DFT results

Crystal  Space group  Theory  Remark  Result
ordered Mg0.25Cd0.75Se  P-43m  PBEsol  -  shear modulus (Hill average) 15.33 GPa; Young's modulus (Hill average) 41.81 GPa; highest zone-centre vibration of the computed cell 274.6 cm⁻¹; energy of mixing from MgSe and CdSe in the F-43m structure 2.065 meV/atom; Poisson's ratio (Hill average) 0.364; longitudinal speed of sound in a polycrystal 3.756 km/s
ordered Cs0.25Rb0.75I2  Cm  r2SCAN  -  shear modulus (Hill average) 2.54 GPa; Young's modulus (Hill average) 6.91 GPa; Poisson's ratio (Hill average) 0.363; longitudinal speed of sound in a polycrystal 1.804 km/s; transverse speed of sound in a polycrystal 0.836 km/s
Hg4Mg2S5Se  Cm  PET-OMAD-S (machine-learned potential)  -  shear modulus (Hill average) 14.24 GPa; Young's modulus (Hill average) 39.37 GPa; highest zone-centre vibration of the computed cell 342.1 cm⁻¹; energy of mixing from MgHg2S3 and MgHg2Se3 in the Cmc21 structure 7.262 meV/atom; Poisson's ratio (Hill average) 0.382; longitudinal speed of sound in a polycrystal 3.509 km/s
Mn2P  P4/nmm  r2SCAN  not the ground state; doubtful  shear modulus (Hill average) 70.58 GPa; Young's modulus (Hill average) 182.6 GPa; elastic constant C11 203.5 GPa; elastic constant C12 146.7 GPa; elastic constant C13 77.16 GPa; elastic constant C33 321.5 GPa
F6HSnTl  P1  PBEsol  -  shear modulus (Hill average) 4.02 GPa; Young's modulus (Hill average) 10.33 GPa; Poisson's ratio (Hill average) 0.283; longitudinal speed of sound in a polycrystal 1.667 km/s; transverse speed of sound in a polycrystal 0.916 km/s
AlCl6Lu  C2  rVV10  -  shear modulus (Hill average) 9.07 GPa; Young's modulus (Hill average) 23.42 GPa; Poisson's ratio (Hill average) 0.292
S2Sc3Te2  C2/m  PET-OMat-S (machine-learned potential)  -  shear modulus (Hill average) 32.41 GPa; Young's modulus (Hill average) 81.29 GPa; Poisson's ratio (Hill average) 0.254; longitudinal speed of sound in a polycrystal 4.665 km/s; transverse speed of sound in a polycrystal 2.679 km/s; elastic Debye temperature 307.7 K
Be4OTe3  P-43m  PBEsol  -  shear modulus (Hill average) 47.98 GPa; Young's modulus (Hill average) 119.4 GPa; highest zone-centre vibration of the computed cell 553.8 cm⁻¹; energy of mixing from BeTe and BeO in the F-43m structure 383.6 meV/atom; Poisson's ratio (Hill average) 0.244; longitudinal speed of sound in a polycrystal 5.208 km/s
O8Sr6Ti  Fm-3m  PET-OMAD-S (machine-learned potential)  -  shear modulus (Hill average) 64.51 GPa; Young's modulus (Hill average) 158.1 GPa; elastic constant C11 184.3 GPa; elastic constant C12 51.62 GPa; elastic constant C44 63.32 GPa; Poisson's ratio (Hill average) 0.225
In3Ga3As2P4  Pmm2  PET-OMAD-S (machine-learned potential)  -  shear modulus (Hill average) 33.01 GPa; Young's modulus (Hill average) 84.95 GPa; Poisson's ratio (Hill average) 0.287; Vickers hardness (empirical estimate) 4.984 GPa; longitudinal speed of sound in a polycrystal 4.766 km/s; transverse speed of sound in a polycrystal 2.606 km/s
CaZnGa2  Cmcm  SevenNet-0 (machine-learned potential)  -  shear modulus (Hill average) 11.47 GPa; Young's modulus (Hill average) 31.94 GPa; Poisson's ratio (Hill average) 0.393; longitudinal speed of sound in a polycrystal 3.561 km/s; transverse speed of sound in a polycrystal 1.495 km/s; elastic Debye temperature 186.0 K
GeNi2Ru2Si3Sr2  C2  PET-OMat-S (machine-learned potential)  -  shear modulus (Hill average) 56.61 GPa; Young's modulus (Hill average) 136.6 GPa; highest zone-centre vibration of the computed cell 403.6 cm⁻¹; energy of mixing from SrNiRuGe2 and SrNiRuSi2 in the I-4m2 structure -0.040 meV/atom; Poisson's ratio (Hill average) 0.207; longitudinal speed of sound in a polycrystal 5.030 km/s
Cs2K2BeAs2  R-3m  PET-MAD-S 1.6 (machine-learned potential)  -  shear modulus (Hill average) 5.30 GPa; Young's modulus (Hill average) 14.30 GPa; elastic constant C11 27.78 GPa; elastic constant C12 10.73 GPa; elastic constant C13 8.67 GPa; elastic constant C33 30.96 GPa
La3YAg4Te8  P1  MACE-MPA-0+D3(BJ) (machine-learned potential)  -  shear modulus (Hill average) 19.84 GPa; Young's modulus (Hill average) 51.07 GPa; highest zone-centre vibration of the computed cell 172.9 cm⁻¹; energy of mixing from YAgTe2 and LaAgTe2 in the P212121 structure 3.314 meV/atom; Poisson's ratio (Hill average) 0.287; longitudinal speed of sound in a polycrystal 3.160 km/s
As5B2Ga2In  R3m  PBEsol  -  shear modulus (Hill average) 45.01 GPa; Young's modulus (Hill average) 113.5 GPa; elastic constant C11 129.0 GPa; elastic constant C12 49.30 GPa; elastic constant C13 42.08 GPa; elastic constant C33 193.0 GPa
AsBa2Ge2PRu4  Amm2  PET-OMAD-S (machine-learned potential)  -  shear modulus (Hill average) 49.13 GPa; Young's modulus (Hill average) 120.5 GPa; highest zone-centre vibration of the computed cell 379.1 cm⁻¹; Poisson's ratio (Hill average) 0.226; longitudinal speed of sound in a polycrystal 4.251 km/s; transverse speed of sound in a polycrystal 2.528 km/s
Na4AlInI6  C2/m  PET-OMat-S (machine-learned potential)  -  shear modulus (Hill average) 7.06 GPa; Young's modulus (Hill average) 18.18 GPa; highest zone-centre vibration of the computed cell 148.6 cm⁻¹; energy of mixing from Na2AlI3 and Na2InI3 in the Immm structure 0.467 meV/atom; Poisson's ratio (Hill average) 0.288; longitudinal speed of sound in a polycrystal 2.522 km/s
CuIr2Ta  I4/mmm  PET-OMat-S (machine-learned potential)  -  shear modulus (Hill average) 96.66 GPa; Young's modulus (Hill average) 257.4 GPa; elastic constant C11 334.0 GPa; elastic constant C12 185.6 GPa; elastic constant C13 230.6 GPa; elastic constant C33 339.5 GPa
GaO3Si  P-31m  MACE-MPA-0+D3(BJ) (machine-learned potential)  -  shear modulus (Hill average) 65.26 GPa; Young's modulus (Hill average) 170.3 GPa; elastic constant C11 333.2 GPa; elastic constant C12 109.1 GPa; elastic constant C13 63.40 GPa; elastic constant C33 214.7 GPa
SiTe2  I-42d  LDA  doubtful: it relaxed to a cell whose proportions differ from the given one's by over 8%  shear modulus (Hill average) 9.86 GPa; Young's modulus (Hill average) 24.78 GPa; elastic constant C11 38.61 GPa; elastic constant C12 -0.79 GPa; elastic constant C13 25.29 GPa
CdHf3N4  Pm-3m  PET-OMAD-S (machine-learned potential)  -  shear modulus (Hill average) 149.5 GPa; Young's modulus (Hill average) 372.5 GPa; elastic constant C11 487.9 GPa; elastic constant C12 122.2 GPa; elastic constant C44 130.7 GPa; Poisson's ratio (Hill average) 0.246
BiLi2Na  R3m  PBEsol  -  shear modulus (Hill average) 12.21 GPa; Young's modulus (Hill average) 29.26 GPa; elastic constant C11 58.45 GPa; elastic constant C12 10.79 GPa; elastic constant C13 3.22 GPa; elastic constant C33 18.37 GPa
CdLiNaS2Se2Si  P1  PET-MAD-S 1.6 (machine-learned potential)  -  shear modulus (Hill average) 12.85 GPa; Young's modulus (Hill average) 34.53 GPa; Poisson's ratio (Hill average) 0.343; longitudinal speed of sound in a polycrystal 3.976 km/s; transverse speed of sound in a polycrystal 1.942 km/s; elastic Debye temperature 225.5 K
Cd4SeTe4Zn  Imm2  PET-OMat-S (machine-learned potential)  -  shear modulus (Hill average) 15.00 GPa; Young's modulus (Hill average) 39.68 GPa; Poisson's ratio (Hill average) 0.323; longitudinal speed of sound in a polycrystal 3.239 km/s; transverse speed of sound in a polycrystal 1.657 km/s; elastic Debye temperature 171.3 K
AsCa2NSr  P4/mmm  PBEsol  -  shear modulus (Hill average) 50.08 GPa; Young's modulus (Hill average) 117.7 GPa; elastic constant C11 140.8 GPa; elastic constant C12 28.28 GPa; elastic constant C13 17.08 GPa
AuNb6Pd  Pm-3  PET-OMAD-S (machine-learned potential)  -  shear modulus (Hill average) 62.16 GPa; Young's modulus (Hill average) 167.0 GPa; highest zone-centre vibration of the computed cell 239.2 cm⁻¹; energy of mixing from Nb3Au and Nb3Pd in the Pm-3n structure 1.476 meV/atom; Poisson's ratio (Hill average) 0.344; longitudinal speed of sound in a polycrystal 4.999 km/s
CdO8Sn2Zn3  R-3m  PBEsol  -  shear modulus (Hill average) 43.18 GPa; Young's modulus (Hill average) 118.8 GPa; elastic constant C11 228.7 GPa; elastic constant C12 128.4 GPa; elastic constant C13 118.9 GPa
In2N5Sc2Y  Imm2  PBEsol  -  shear modulus (Hill average) 112.2 GPa; Young's modulus (Hill average) 280.6 GPa; Poisson's ratio (Hill average) 0.251; longitudinal speed of sound in a polycrystal 7.238 km/s; transverse speed of sound in a polycrystal 4.176 km/s
Au2KRbSe2  P-3m1  PET-OMat-S+D3(BJ) (machine-learned potential)  -  shear modulus (Hill average) 19.85 GPa; Young's modulus (Hill average) 50.81 GPa; elastic constant C11 100.3 GPa; elastic constant C12 55.79 GPa; elastic constant C13 11.65 GPa; elastic constant C33 41.89 GPa
Ag2CdSSiTe3  Cm  PET-OMAD-S (machine-learned potential)  -  shear modulus (Hill average) 14.56 GPa; Young's modulus (Hill average) 39.49 GPa; Poisson's ratio (Hill average) 0.357; longitudinal speed of sound in a polycrystal 3.385 km/s; transverse speed of sound in a polycrystal 1.598 km/s; elastic Debye temperature 176.1 K
ordered In0.25Ga0.75Sb  R3m  PET-OMat-S (machine-learned potential)  -  shear modulus (Hill average) 23.51 GPa; Young's modulus (Hill average) 58.88 GPa; elastic constant C11 73.38 GPa; elastic constant C12 23.50 GPa; elastic constant C13 19.55 GPa; elastic constant C33 84.37 GPa
CuTa3  Cmmm  PET-OMAD-S (machine-learned potential)  -  shear modulus (Hill average) 49.00 GPa; Young's modulus (Hill average) 134.6 GPa; Poisson's ratio (Hill average) 0.374; longitudinal speed of sound in a polycrystal 3.953 km/s; transverse speed of sound in a polycrystal 1.776 km/s; elastic Debye temperature 235.7 K